Computed values

| Compound | Space group | Theory | Bulk modulus [GPa] | lab value |
|---|---|---|---|---|
| cubic InN | F-43m, No. 216 | r²SCAN | 139 | InN (wurtzite, P63mc): bulk modulus = 144 GPa (X-ray diffraction) |